gaseous P2 (name: diphosphorus) was studied in ωB97X-D3(BJ), where its r(P-P) equals 1.864 angstrom.